At the r2SCAN+rVV10 level, Fe-doped tetragonal (P42/nmc) Hf₀.₅Zr₀.₅O₂ with Fe on 12.5% of cation sites and compensating vacancies on 3.12% of O sites (stress-free, one quasi-random Hf14Zr14Fe4O62 cell) (remark: the tetragonal cell is distorted, and is tetragonal only on average) shows a mean Bader charge of Fe of 1.84 e, a mean Bader charge of Hf of 2.73 e, a mean Bader charge of Zr of 2.69 e and a mean Bader charge of O of -1.34 e.
At the r2SCAN+rVV10 level, Hf₀.₅Zr₀.₅O₂:Fe (Pca2₁, 18.8% cation-site substitution, 4.69% of O sites vacant for charge balance) (stress-free, one quasi-random Hf13Zr13Fe6O61 cell) shows a mean Bader charge of Fe of 1.84 e, a mean Bader charge of Hf of 2.72 e, a mean Bader charge of Zr of 2.68 e and a mean Bader charge of O of -1.33 e.
At the r2SCAN+rVV10 level, HfO₂:Fe (Pca2₁, 6.25% cation-site substitution, 1.56% of O sites vacant for charge balance) (stress-free, one quasi-random Hf30Fe2O63 cell) shows a mean Bader charge of Fe of 1.86 e, a mean Bader charge of Hf of 2.73 e and a mean Bader charge of O of -1.36 e.